DFT results

## AlFeRuMn (R3m), neutral Mn monovacancy, 32-site supercell
PBEsol+DMFT results
largest lasting moment of a d shell in the paramagnet: 2.650 μB
largest instantaneous moment of a d shell: 3.025 μB